We ran PBEsol on orthorhombic Rb<sub>2</sub>AsPSe<sub>6</sub> (space group Imm2) (remark: doubtful: the cell and its end members may not have kept one structure) and found that its excess enthalpy over a mechanical mixture of Immm RbPSe<sub>3</sub> and Immm RbAsSe<sub>3</sub> is 1.227 meV per atom.